Calculated properties

crystal  symmetry  functional  result
Ba3SrSi2  Pmc2_1, no. 26  r²SCAN  elastic constant (C11) 42.6 GPa; elastic constant (C12) 15.8 GPa; elastic constant (C13) 15.2 GPa; elastic constant (C22) 44.5 GPa; elastic constant (C23) 16.6 GPa; elastic constant (C33) 34.0 GPa
Na2Ca3Ta2O9  R32, no. 155  r²SCAN  elastic constant (C11) 115 GPa; elastic constant (C12) 25.4 GPa; elastic constant (C13) 42.9 GPa; elastic constant (C33) 262 GPa; elastic constant (C44) 37.6 GPa; elastic constant (C14) -5.4 GPa